{"formula": "surface reaction CH2CHCH(CH2)O_ads → CH2CCH(CH2)O_ads + H_ads on single-crystal Ir(100)", "xc": "rev-vdW-DF2", "remark": "not checked against measurements", "reaction energy (each species adsorbed separately) [eV]": -0.09}
{"formula": "hydroxylated bixbyite In2O3(111), OH_br density = 3.4 nm⁻² (br = bridging)", "case": "reaction O-H* + O-InMe(dmp)* → (O)2In(dmp)* + CH4 (later ligand exchange; following O-H* + InMe2(dmp) → O-InMe(dmp)* + CH4; the grafted In is bonded to one O and one OH of the surface; dmp = 3-dimethylaminopropyl), 1.78 nm² surface cell", "xc": "HSE06-D3(BJ)//r2SCAN+rVV10", "remark": "not checked against measurements; may be largely strain", "reaction energy (to the separated products) [eV]": 1.83, "reaction energy (to the adsorbed products, before desorption) [eV]": 1.56, "desorption energy of the gaseous product [eV]": 0.27}
{"formula": "decomposition of adsorbed Ta(CH3)2(NH3)Cl2 to adsorbed Ta(CH3)2(NH2)Cl2 and adsorbed H on the nitrogen-terminated (10-11) face of ε-TaN", "xc": "optB88-vdW//rev-vdW-DF2", "remark": "this method puts whole depositions too far uphill; a bond is so stretched that an adsorbate may be little more than its pieces", "reaction energy (each species adsorbed separately) [eV]": -1.26}
{"formula": "slab of Ge(111) whose top-layer atoms are each capped with one H", "case": "etch step (*Ge)GeF3 + HF(g) + HF(g) → *GeH + GeF4(g) + HF(g) (HF breaking the last Ge-Ge back bond, with a second HF as the proton's relay; once the site has reacted with 2 HF), 1.25 nm² surface cell", "xc": "r2SCAN+rVV10", "remark": "not checked against measurements; may include the relief of strain in an etched pit; other bonds change too; the product probably lies well above its usual form", "reaction energy (from the separated reactants to the separated products) [eV]": 1.37}
{"formula": "reaction Zr(cyclo[C(CH2)CHCHCHCH])(CH3O)(MeCp)(CH3)* → Zr(CH3O)(MeCp)(CH3)* + cyclo[C(CH2)CHCHCHCH]* on Al-terminated D023-ZrAl3(110)", "xc": "rev-vdW-DF2", "remark": "this method puts whole depositions too far uphill", "reaction energy (each species adsorbed separately) [eV]": -0.41}
{"formula": "SiH3CH3* → CH3* + SiH3* on the (100) face of CoSi, Co/Si-terminated, with 1.9 Cp nm⁻² preadsorbed", "case": "surface cell area 1.56 nm²", "xc": "rev-vdW-DF2", "remark": "not checked against measurements; it may split as it lands", "reaction energy (each species adsorbed separately) [eV]": -0.08}
{"formula": "reaction Al(CH3)2* + RuCl2(CO)3* → Al(CH3)2Cl* + RuCl(CO)3* on the Al/Ru-terminated RuAl(110) surface", "xc": "r2SCAN+rVV10//rev-vdW-DF2", "remark": "this method puts whole depositions too far uphill; the slab's lower magnetic state isn't used", "reaction energy (each species adsorbed separately) [eV]": -0.76}
{"formula": "splitting of chemisorbed CH3CH2CH into adsorbed CH3CH2C and a hydrogen adatom on Al-terminated Ni2Al3(10-11)", "xc": "optB88-vdW//rev-vdW-DF2", "remark": "not checked against measurements", "reaction energy (each species adsorbed separately) [eV]": -0.43}